When near-surface C out-diffusion in W(100) (1.2 C atoms/nm², from its most stable site up to 2.15 Å deep to that on the surface) is calculated with BEEF-vdW + harmonic transition-state theory on rescaled rev-vdW-DF2 geometries and vibrations (remark: the same calculation in rev-vdW-DF2 missed its lab check), the log₁₀[k(200 °C)/s⁻¹] is 6.5, the log₁₀[k(300 °C)/s⁻¹] is 7.7 and the log₁₀[k(400 °C)/s⁻¹] is 8.5.

We ran rev-vdW-DF2 + harmonic transition-state theory on N penetration into C49-TiSi<sub>2</sub> through its Si-terminated (021) surface (axes a < c < b, the most weakly bound atom of an adsorbed layer of 4.9 N atoms/nm² (4 per cell), with the others left on the surface, from its most stable site up to 2.37 Å deep to that 2.37 to 4.73 Å deep) (remark: not checked against measurements; the real surface would probably be partly covered by its own adatoms) and found that its log₁₀[k(200 °C)/s⁻¹] is -15.4, its log₁₀[k(300 °C)/s⁻¹] is -10.4 and its log₁₀[k(400 °C)/s⁻¹] is -7.0.